[TASK] InLa2Pb3Pt4 (#115): refractive index n (λ = 589 nm) = 2.528, refractive index n (λ = 193 nm) = 1.559, extinction coefficient at 193 nm = 1.916
[WC] VPt (Pm-3m) (remark: doubtful): refractive index n (λ = 589 nm) = 1.531
[PBEsol] HfTiRhAg3 (P4mm) (remark: doubtful: two programs disagree under PBEsol): refractive index n (λ = 589 nm) = 3.342, refractive index n (λ = 193 nm) = 1.242
[PBEsol] B3InNP3 (#6), at 9 GPa (remark: doubtful): refractive index n (λ = 589 nm) = 3.466, extinction coefficient at 589 nm = 2.089
[r²SCAN+rVV10] Ge2PbSi5 (#25) (remark: doubtful: the k-mesh, or the interpolation on it, may be too coarse): refractive index n (λ = 589 nm) = 4.685
[PBEsol] Co8NbTa2W (#115): refractive index n (λ = 589 nm) = 2.638, refractive index n (λ = 193 nm) = 1.290
[r2SCAN] Sb2SeTe2 (#71) (remark: doubtful): refractive index n (λ = 589 nm) = 3.983
[PBEsol] Mo2IrCo5 (Amm2) (remark: doubtful: two programs disagree under PBEsol): refractive index n (λ = 589 nm) = 4.657, extinction coefficient at 589 nm = 4.759, extinction coefficient at 193 nm = 2.089
[rev-vdW-DF2] Hf2Se3Te3Ti (#156): refractive index n (λ = 589 nm) = 3.162, refractive index n (λ = 193 nm) = 1.882, extinction coefficient at 193 nm = 1.777
[r2SCAN] CuPdCo2O4 (P2/m) (remark: doubtful): refractive index n (λ = 589 nm) = 2.963
[r2SCAN] GeSnO3 (Pm-3m) (remark: doubtful: two programs disagree under PBEsol): refractive index n (λ = 589 nm) = 2.818
[PBEsol] Sc3Sn (#221): refractive index n (λ = 589 nm) = 2.556, extinction coefficient at 193 nm = 2.384
[r2SCAN] CRu6Zr2 (#225) (remark: doubtful: two programs disagree under PBEsol): refractive index n (λ = 589 nm) = 3.882, extinction coefficient at 589 nm = 2.646
[r²SCAN+D3(BJ)] F5O2Pd (#1), at 0.5 GPa (remark: doubtful): refractive index n (λ = 589 nm) = 1.780, extinction coefficient at 589 nm = 0.717
[PBEsol] Au3Sc2Y (#123) (remark: doubtful: two programs disagree under PBEsol): refractive index n (λ = 589 nm) = 1.355, refractive index n (λ = 193 nm) = 1.413
[PBEsol] B2V3 (#127), -1.6% biaxial strain in the (001) plane: refractive index n (λ = 589 nm) = 3.525, refractive index n (λ = 193 nm) = 1.721